CrTiSi<sub>3</sub>C<sub>5</sub> (P3m1) ((0001) plane strained biaxially by -0.5%) was studied in PBEsol, where its lowest optical phonon at the zone centre (negative if imaginary) equals 76.95 cm⁻¹.
Within r2SCAN+rVV10, GeSbSe<sub>3</sub> (R-3) is found to have a mean electron effective mass of 0.12 electron masses.
HfTe (I4<sub>1</sub>md) was studied in sX-LDA, where its volume equals 21.9 Å³ per atom.
Within PBEsol, SrPdRuGe2 (I-4m2) is found to have a bulk modulus of 95 GPa.
Sn2GeSe3 (P3m1) was studied in LDA (remark: without LO-TO splitting), where its highest zone-center phonon frequency equals 180 cm⁻¹.
Within CHGNet 0.3.0 (machine-learned potential), FeSi-type ruthenium monosilicide (-3% uniaxial deformation along [001]) is found to have a volume of 13.1 Å³ per atom.
Within PBEsol, Cs<sub>2</sub>KRbTe<sub>2</sub> (P-4m2) (remark: doubtful) is found to have a hole mass (harmonic mean over directions) of 1.901 m_e.
Hg<sub>4</sub>SSe<sub>3</sub> (Cm) was studied in PBEsol, where its formation energy equals -0.20 eV per atom.